Ga2SeTe2 in Imm2 by PET-MAD-S 1.6 (machine-learned potential) => heat of formation -0.51 eV/atom
Cd2Ca7SrBa2 in I4mm by PET-OMat-S (machine-learned potential) => lowest optical phonon frequency at Γ (imaginary shown as negative) 34.09 cm⁻¹
AgFeBa2 in R3m, on the lattice of Ba2FeLi by HSE06 hybrid DFT => total magnetic moment per atom 0.00 μ_B/atom
D022 VAl3 in I4/mmm, -0.5% biaxial strain in the (110) plane by HSE06 hybrid DFT => atomic volume 14.2 A^3/atom